r2SCAN with spin–orbit coupling predicts that FeNiP (P6̄2m, hexagonal) has a magnetocrystalline anisotropy constant of 0.87 MJ/m³ and a magnetocrystalline anisotropy energy of 0.18 meV per magnetic atom. r2SCAN+rVV10 gives Bi₁₂Ir₄Sr (Im3̄, cubic) a DOS at EF with SOC of 0.29 per eV per atom.